First-principles data

Nb2MgB6 in P6/mmm, #191 by r²SCAN -> volume per atom 9.2 Å³ per atom
InAgGeTeS3 in P1, #1 by GGA-PBEsol -> volume per atom 26.1 Å³ per atom
scheelite lutetium orthoniobate, +1% isotropic strain within the (001) plane by GGA-PBEsol -> volume per atom 11.9 Å³ per atom
ScZn2 in P-3m1 by HSE -> volume per atom 17.3 Å³ per atom
SnCaAs2 in I-42d, #122 by vdW-DF-cx (remark: doubtful: it relaxed to a cell whose proportions differ from the given one's by over 8%) -> volume per atom 28.3 Å³ per atom
PtSrO3 in Imma, #74 by GGA-PBEsol -> volume per atom 12.3 Å³ per atom
ordered Ge0.4Si0.6 in Cm, #8 by HSE -> volume per atom 21.1 Å³ per atom
ordered In0.4Ga0.6Sb in I-4m2, #119 by GGA-PBEsol -> volume per atom 30.9 Å³ per atom
PdAl2 in Fm-3m by HSE12 -> volume per atom 17.1 Å³ per atom
Mn2CaO8 in P-3m1, #164 by HSE06+D3 (remark: doubtful: it relaxed to a cell whose proportions differ from the given one's by over 8%) -> volume per atom 16.1 Å³ per atom
GaPd3 in Pm-3m, #221 by SCAN -> volume per atom 14.5 Å³ per atom
IrMo2Si3 in P4/mmm, #123, +2% isotropic strain within the (110) plane by HSE -> volume per atom 13.6 Å³ per atom